First-principles data

crystal; space group; method; result
AmCl₅; #2; r2SCAN+rVV10; "average net Bader charge per Am atom 2.03 e; average net Bader charge per Cl atom -0.41 e"
Cu₈Y₃Zn; #160; r2SCAN; "average net Bader charge per Y atom 1.56 e; average net Bader charge per Cu atom -0.56 e; average net Bader charge per Zn atom -0.18 e"
SnTe₃Tl₄; #140; r2SCAN+rVV10; "average net Bader charge per Tl atom 0.38 e; average net Bader charge per Sn atom 0.66 e; average net Bader charge per Te atom -0.73 e"
FeAlBr6; Cm; r2SCAN+U+rVV10; "average net Bader charge per Fe atom 1.41 e; average net Bader charge per Al atom 2.35 e; average net Bader charge per Br atom -0.63 e"
Br₄ErGdH₂; #187; r2SCAN+rVV10; "average net Bader charge per Gd atom 1.90 e; average net Bader charge per Er atom 1.96 e; average net Bader charge per H atom -0.62 e; average net Bader charge per Br atom -0.66 e"
CoGd₃Ni; #12; r2SCAN; "average net Bader charge per Gd atom 0.95 e; average net Bader charge per Co atom -1.57 e; average net Bader charge per Ni atom -1.28 e"
FeCoAl2; I4/mmm; r2SCAN; "average net Bader charge per Fe atom -1.63 e; average net Bader charge per Co atom -2.00 e; average net Bader charge per Al atom 1.81 e"
KSb5S8; Pc; r2SCAN+rVV10; "average net Bader charge per K atom 0.84 e; average net Bader charge per Sb atom 1.25 e; average net Bader charge per S atom -0.89 e"
Nb₄P₃; #63; r2SCAN; "average net Bader charge per Nb atom 1.09 e; average net Bader charge per P atom -1.46 e"
MoNaO₅P; #15; r2SCAN+U; "average net Bader charge per Na atom 0.90 e; average net Bader charge per Mo atom 2.42 e; average net Bader charge per P atom 3.88 e; average net Bader charge per O atom -1.44 e"
Ba3B2N4; P212121; r2SCAN; "average net Bader charge per Ba atom 1.50 e; average net Bader charge per B atom 2.05 e; average net Bader charge per N atom -2.15 e"
C₃H₉Al₃NO₁₄P₃; #9; r2SCAN+rVV10; "average net Bader charge per N atom -1.32 e; average net Bader charge per H atom 0.20 e; average net Bader charge per Al atom 2.61 e; average net Bader charge per C atom 0.72 e; average net Bader charge per P atom 3.93 e; average net Bader charge per O atom -1.59 e"
Ag₅Pd₂Pt; #71; r2SCAN; "average net Bader charge per Pd atom -0.13 e; average net Bader charge per Pt atom -0.32 e; average net Bader charge per Ag atom 0.12 e"
ScIr2Si4; Pnma; r2SCAN; "average net Bader charge per Sc atom 1.57 e; average net Bader charge per Ir atom -2.35 e; average net Bader charge per Si atom 0.78 e"
Ca6N3H2I; P-3m1; r2SCAN; "average net Bader charge per Ca atom 1.42 e; average net Bader charge per N atom -2.03 e; average net Bader charge per H atom -0.82 e; average net Bader charge per I atom -0.81 e"
FeMo₅Ta₆; #71; r2SCAN; "average net Bader charge per Ta atom 0.61 e; average net Bader charge per Mo atom -0.60 e; average net Bader charge per Fe atom -0.71 e"